[GGA-PBEsol] ordered Sn0.5Ge0.5 [P6_3mc]: bulk modulus B0 = 53 GPa
[MACE-MPA-0 (machine-learned potential)] zinc metasilicate [R3c]: bulk modulus B0 = 224 GPa; vs measured: ZnSiO3 (ilmenite): bulk modulus 216 GPa (K' assumed 4, static compression XRD)